Task: estimate the r2SCAN on r2SCAN+rVV10 geometries result for a surface O atom (bonded to 5 Al; 2.1 Å below the adsorbate-free surface's top heavy atom; one of 3 alike) beside reacted SiCl4 (split into Cl3Si (on Al and O) and Cl (on Al)) on bare α-Al2O3(0001) (coverage 0.73 per nm²) (remark: other products may be lower).
Answer: net Bader charge of the oxygen atom in the ground state -1.70 e, Bader charge on O in the core-hole state, including the charge of the hole -0.99 e and difference between the highest and lowest initial-state O 1s shifts of like atoms 0.33 eV

Task: estimate the transition-state theory on r2SCAN+rVV10 result for the reaction BuPO3H2 → O2P(OH)Bu* + H* (by O-H scission; BuPO3H2 = butylphosphonic acid) on bare Co(0001) (1.47 nm² cell, gas at 10 Pa) (remark: this method missed its lab check on sticking probabilities).
Answer: activation energy for reaction out of the adsorbed state from the Arrhenius equation at 250 °C 0.19 eV, log10 of the pre-exponential factor for the reaction from the adsorbed state in s⁻¹ at 250 °C 13.2, log10 of the first-order rate constant for reaction of the adsorbed species, in s⁻¹, at 250 °C 11.4, base-10 logarithm of the reverse rate coefficient in s⁻¹ at 250 °C 3.5 and log10 of the reactive sticking probability at 250 °C 0.0

Q: What does r2SCAN+rVV10 give for one NO molecule on free-standing nanoporous monolayer h-BN (one six-atom ring removed, 6 rim atoms each terminated by one H) (saddle-point configuration for penetration) (remark: the molecule can also react with the sheet)?
A: The max. harmonic vib. freq. of the guest (frozen host) is 1908 cm-1, the 2nd highest harmonic normal-mode frequency of the guest with all host atoms fixed is 230 cm-1, the 3rd highest harmonic vibrational frequency of the guest (sheet fixed) is 196 cm-1, the 4th highest harmonic wavenumber of the guest species (membrane atoms fixed) is 146 cm-1 and the imaginary wavenumber of the unstable mode along the path with the membrane kept stationary is 109 cm-1.

Q: What does DFT (r2SCAN) give for an In atom (neighbours O at 2.07, 2.10, 2.30, 2.34 and 2.61 Å; nearest metal Ga at 3.04 Å; 2.12 Å from the defect) with the most spin in its sphere at an O vacancy holding two H (charge +1; as H2; the missing O was bonded to 2 In and 1 Ga; nearest metals In at 2.1 Å, Ga at 2.3 Å, In at 3.0 Å, Ga at 3.7 Å and Ga at 3.8 Å) in amorphous InGaZnO4 (remark: a learned potential made the glass; it may ionize in a larger cell; this form is never the stable one in HSE06)?
A: The s contribution to the local spin moment in the PAW sphere is 0.184 electrons, the l = 1 projected spin population in the atom's PAW augmentation sphere is 0.079 electrons and the d spin density integrated over the atom's PAW sphere is -0.004 electrons.

Task: estimate the LAK on r2SCAN geometries result for a Ga atom (neighbours O at 1.87, 1.87, 1.92, 2.02 and 2.21 Å; nearest metal Zn at 2.91 Å; 2.2 Å from the defect) at interstitial H (charge 0; as H on metal; nearest metals Zn at 1.9 Å, In at 2.2 Å, Ga at 2.2 Å, Ga at 3.1 Å and Ga at 3.3 Å) in non-crystalline In–Ga–Zn oxide with [In]:[Ga]:[Zn] = 1:3:2 (remark: a learned potential made the glass; the structure isn't a minimum in HSE06; the isotropic part lacks core polarization; this form is never the stable one in HSE06).
Answer: ⁶⁹Ga Fermi-contact hyperfine constant -118 MHz, smallest-magnitude principal value of the ⁶⁹Ga hyperfine tensor -115 MHz, ⁶⁹Ga hyperfine coupling A_yy (intermediate-magnitude principal value) -117 MHz and ⁶⁹Ga HFC tensor principal value of greatest magnitude -121 MHz

Task: estimate the DFT (r2SCAN) result for the asymmetric 41.0° grain boundary (1 -11 7)/(3 -3 1) (Σ57) in fcc Ir (remark: not checked against measurements).
Answer: grain boundary energy per unit area 1.79 J m-2

Task: estimate the optB88-vdW on rev-vdW-DF2 geometries result for an ordered monolayer of the alcohol C8H18O (R-OH → RO* + H*, R = octyl, H* on a surface anion) on clean Cu2O(111) surface (remark: this kind of calculation missed its lab check; a non-stoichiometric surface may be more stable; at one density or more, not every molecule is bonded to the surface; at one density or more, protons moved, so the layer isn't quite the equation's product; at one density or more, includes a rearrangement of the surface).
Answer: energetically most favourable coverage on a per-molecule basis, of 3.23 and 4.84 3.23 molecules/nm²

Q: What does a mean-field microkinetic model on r2SCAN+rVV10//rev-vdW-DF2 (worse than guessing on published processes) give for the thermal ALD cycle Ru(Me-amd)2(CO)2 / purge / SiH4 / purge for Ru on Ru(0001) (doses: 10 Pa for 2 s then 100 Pa for 10 s, with 5 s purges, Me-amd: N,N'-dimethylacetamidinate) (remark: this model missed its lab check; the model has no sink for the precursor's carbon, so any that stays limits growth; no growth of Ru, with solid SiC favoured; that may be false, as this functional puts deposition too far uphill)?
A: The net Ru deposition per ALD cycle at 200 °C is 0.00 atoms/nm², the net Ru deposition per ALD cycle at 300 °C is 0.00 atoms/nm² and the net Ru deposition per ALD cycle at 400 °C is 0.00 atoms/nm².

Task: estimate the ωB97M(2)//PBE0-D3(BJ) result for the gas-phase reaction ZnH(NiPr2) → ZnH2 + iPrN=CMe2 (remark: not checked against measurements).
Answer: reaction enthalpy at 298 K 102.3 kJ/mol

Task: estimate the detailed balance with unit sticking on r2SCAN+rVV10//rev-vdW-DF2 result for RuF4 adsorbed on CsCl-type RuSi(110) with Ru/Si termination (remark: the same calculation in rev-vdW-DF2 missed its lab check on binding energies).
Answer: log10 of the rate constant for desorption in s⁻¹ at 200 °C -17.1, log10 of the rate constant for desorption in s⁻¹ at 300 °C -10.8 and log10 of the rate constant for desorption in s⁻¹ at 400 °C -6.4

Task: estimate the B3LYP-D4/C-PCM with no outer waters result for C10H9N2⁺(aq) (singlet, protonated at ring N; ligand, in any protonation state: 2,2′-bipyridine).
Answer: d(N–H) of the most positively charged hydrogen 1.029 angstrom and zero-point energy (ZPE) 450.9 kJ/mol

Q: What does HSE06 ΔSCF on r2SCAN geometries give for a Ge-on-Ga substitution (Ge_{Ga}) in monoclinic gallia (charge +1, on the Ga site with 4 O at 1.84 to 1.87 Å, atom: Ga with 4 O at 1.83 to 1.88 Å, 3.1 Å from the defect) (remark: such values missed their lab check, which had only other elements)?
A: The Ga 2p core-level shift relative to the same site in the perfect crystal is 0.52 eV and the Ga 2p core-level binding energy shift relative to the average over Ga sites in the perfect crystal is 0.56 eV.

Q: What does r2SCAN+rVV10 give for a top Mg atom (originally bonded to 5 O) carrying 2 hfac (the surface has 2 H on its O atoms) on clean MgO(100) (in-plane supercell area: 1.41 nm2) (remark: a state may be metastable; crowded by its periodic images)?
A: The Bader atomic charge of Mg is 1.77 e, the Q_Bader(ligands, total) is -1.91 e, the Δz of the Mg atom (positive outward) is 1.04 angstrom, the shortest Mg–surface bond length is 1.99 angstrom and the CN of Mg to the surface (remaining bonds, excluding ligands) is 2.

Task: estimate the DFT (r2SCAN) result for a N interstitial defect (N_{i}) in cubic platinum (space group Fm-3m, #225) (ground-state configuration, N adjacent to 4 Pt) (remark: run without spin, though r2SCAN would give the crystal moments).
Answer: partial charge on nitrogen from Bader analysis -0.67 e and Bader atomic volume of nitrogen 7.0 Å3

Task: estimate the DD-r2SCAN result for a C-on-O substitution (C_{O}) in B4 zinc(II) oxide (ground-state structure at each charge state q) (remark: not checked against measurements).
Answer: lowest eigenvalue of the elastic dipole tensor in charge state 0 (positive for lattice expansion) 1.4 eV, second-largest principal component of the elastic dipole tensor for charge state 0 (positive if the defect expands the lattice) 2.2 eV and highest principal component of the elastic dipole tensor, P_max (charge state 0, positive for expansion of the host) 6.1 eV

Task: estimate the r2SCAN on r2SCAN+rVV10 geometries result for a surface N atom (bonded to 2 H, and to Mo of the adsorbate; donating 2 H bonds to N; 1.0 Å above the adsorbate-free surface's top heavy atom) beside reacted MoF6 (split into F5H2MoN (with NH2 from the slab, with no bond to the surface) and F (on Si)) on β-Si3N4(0001) surface with 6.0 NH2 and 6.0 NH groups per nm² (adsorbed at an areal density of 0.67/nm²) (remark: other products may be lower).
Answer: net Bader charge of the nitrogen atom in the ground state -1.25 e

Q: What does ωB97M-V//ωB97X-D3(BJ) give for gaseous Hf(NCO)3⁻ (anion of: tris(isocyanato)hafnium)?
A: The spin multiplicity of the lowest electronic state is 1.

Q: What does DFT (r2SCAN) give for interstitial O at the NiAl(110)/Ru(0001) coincidence interface (1 solute per 0.93 nm², 8:15 surface unit cell match, twist angle 30°, Ru strain -0.2% and -2.2%) (remark: this method missed its lab check; an idealized interface, with no sites tried inside the Ru; the conductor would break within itself first)?
A: The Rice-Wang embrittlement energy per solute atom, signed negative for embrittlers and positive for cohesion enhancers, solute ending up on the NiAl fracture surface is -1.93 eV and the ΔW_sep (solute on the NiAl fracture surface) is -0.33 J m-2.

Q: What does r2SCAN ΔSCF on r2SCAN+rVV10 geometries give for an O atom (in C3H6O; bonded to C, and to Si of the surface) of reacted acetone (inserted into a surface Si-O bond) on SiO2 (amorphous, dried, strained and exposed Si, free OH: 1.4/nm²) (adsorbed at an areal density of 0.69/nm²) (remark: not checked against measurements; one small patch, and a learned potential made the glass; the surface is metastable, as it has a lower form; other products may be lower)?
A: The core-level O 1s binding-energy shift (relative to O bonded to C in gaseous acetone) is 0.15 eV, the initial-state part of the O 1s shift (relative to O bonded to C in gaseous acetone) is 1.29 eV and the final-state (screening) part of the O 1s shift (relative to O bonded to C in gaseous acetone) is -1.14 eV.

Q: What does PBE0-D3(BJ)/SMD//B3LYP-D4 give for Si-N bond scission by aqueous H2SO4 in SiF3-N(SiH3)2 (a model cluster for Si3N4) (3 additional explicit water molecules, 1 M preassociated etchant, associative pathway) (remark: this method missed its lab check; in ωB97M-V/SMD it lies below a neighboring minimum, so is no barrier from that side)?
A: The free energy of the H-transfer transition state TS3 relative to the isolated reactants at 25 °C is 37.9 kJ/mol.

Task: estimate the ωB97M-V//ωB97X-D3(BJ) result for the gas-phase reaction Si(CH3)3(NHSi(CH3)3) + C6H5OH → Si(CH3)3(OC6H5) + Si(CH3)3(NH2) (second reactant: a molecular model of a phenolic hydroxyl; surface modeled: an oxidised carbon mask, or a resist) (remark: not checked against measurements).
Answer: enthalpy of reaction at 298 K -34.9 kJ/mol, ΔG_r at 1 bar and 100 °C -37.4 kJ/mol, ΔG_r at 1 bar and 200 °C -37.9 kJ/mol, ΔG_r at 1 bar and 300 °C -38.3 kJ/mol and ΔG_r at 1 bar and 400 °C -38.7 kJ/mol

Task: estimate the DD-PBE0 on HSE06 geometries result for a vacancy on the As sublattice next to a H interstitial defect (V_{As}–H_{i}) in zinc-blende gallium(III) arsenide (space group F-43m, #216) (charge +1, spin 1/2, about Cs symmetry, nucleus: Ga with 4 As at 2.45 to 2.46 Å, 4.08 Å from the atom with the most spin) (remark: this charge is never the stable one; the isotropic part lacks core polarization).
Answer: isotropic hf interaction constant a of ⁶⁹Ga 99.0 MHz and dipolar hyperfine coupling T(⁶⁹Ga) (A∥ = A_iso + 2T) 6.16 MHz

Task: estimate the ωB97M-V without VV10//ωB97X-D3(BJ) result for gaseous Fe(CO)3(NCMe) (name: (acetonitrile)tricarbonyliron) (remark: not checked against measurements).
Answer: α_iso (static, electronic) 17.5 Å3

Q: What does LAK on r2SCAN geometries give for an O atom (bonded to 2 Ga and 2 Zn at 1.90 to 2.16 Å) in amorphous Ga-Zn oxide (Ga:Zn = 2:1) (defect-free, quenched sample 1) (remark: such values missed their lab check; a learned potential made the glass)?
A: The ¹⁷O quadrupole coupling constant (C_Q) is 4.10 MHz.

Task: estimate the DFT (PBEsol) result for germanium-doped wurtzite Zn0.67Mg0.33O (2.08% of the cation sites) with 2.08% compensating cation vacancies (fully relaxed, single Zn30Mg16GeO48 SQS, single domain) (remark: not checked against measurements).
Answer: stiffness matrix element C11 186 GPa, stiffness matrix element C12 108 GPa, stiffness matrix element C13 93 GPa, stiffness matrix element C33 166 GPa and stiffness matrix element C44 39 GPa

Q: What does ωB97M-V/SMD//B3LYP-D4 give for the third intermediate in the aqueous cleavage of the Si-O bond of SiF3-OSi(OH)2F (a cluster model of SiO2) by HF with H3O⁺ (3 further explicit waters, etchant at 1 mol/L, its parts already together, associative path; at this point: adduct)?
A: The WBI of the Si–O bond to the leaving group is 0.34, the IAO-derived charge of the silicon center is 2.02 e and the net atomic charge of the leaving O from IAO population analysis is -0.84 e.

Q: What does RPBE//rev-vdW-DF2 give for the reaction CH2NH2* → CH2NH* + H* on Al-terminated θ-CuAl2(001) (remark: not checked against measurements)?
A: The reaction energy E_rxn, non-interacting separate adsorbates is -0.39 eV.

Q: What does PBE0-D3(BJ)//ωB97X-D3(BJ) give for the gas-phase ion-pair formation e⁻ + B(OiPr)2 → B(OiPr)⁺ + OiPr⁻ + e⁻ (remark: not checked against measurements)?
A: The thermochemical threshold at 0 K is 10.57 eV.

Q: What does HSE06 on r2SCAN geometries give for a Ga atom (neighbours O at 1.81, 1.84, 1.90 and 1.95 Å; nearest metal Zn at 2.79 Å; 4.5 Å from the defect) at an O vacancy holding one H (charge 0; as H on metal; the missing O was bonded to 1 Ga and 3 Zn; nearest metals Ga at 1.8 Å, Zn at 2.1 Å, Zn at 2.2 Å, Zn at 3.0 Å and Ga at 3.3 Å) in a-GaZnO (Ga:Zn = 1:2) (remark: not checked against measurements; a learned potential made the glass; this method's Ga and In couplings were 30 to 70% too small in two measured radicals; the isotropic part lacks core polarization; this form is never the stable one in HSE06)?
A: The ⁶⁹Ga Fermi-contact hyperfine constant is 42.0 MHz, the smallest-magnitude principal value of the ⁶⁹Ga hyperfine tensor is 40.4 MHz, the ⁶⁹Ga hyperfine coupling A_yy (intermediate-magnitude principal value) is 40.6 MHz and the ⁶⁹Ga HFC tensor principal value of greatest magnitude is 44.9 MHz.

Task: estimate the r2SCAN on HSE06 geometries result for a N-on-C substitution next to a H interstitial defect (N_{C}–H_{i}) in 4H-carborundum (4H polytype, charge +1, spin 1/2, on the quasi-cubic site of C, about Cs symmetry, nucleus: Si with 4 C at 1.88 to 1.90 Å, 3.94 Å from the atom with the most spin, mean of 2 alike) (remark: this charge is never the stable one; the isotropic part lacks core polarization).
Answer: isotropic HFCC of ²⁹Si -30.9 MHz and A_dip(²⁹Si) (A∥ = A_iso + 2A_dip) -4.41 MHz

Q: What does CCSD(T)//PBE0-D3(BJ) give for the gas-phase reaction BCl2(NHEt) → BCl2 + NHEt (remark: not checked against measurements)?
A: The enthalpy of bond dissociation at 298 K is 545.3 kJ/mol.

Q: What does PBE0-D3(BJ)//ωB97X-D3(BJ) give for the removal of one chlorine atom from an isolated CCl2BrI molecule to leave CClBrI (remark: not checked against measurements)?
A: The BDE at 0 K is 2.76 eV.